MgP$_{4}$ (space group P2$_{1}$/c, #14), element: Cu by DFT (r2SCAN) -> mean binding energy of Cu in the voids -0.30 eV per atom, swelling on filling with Cu 10.6 %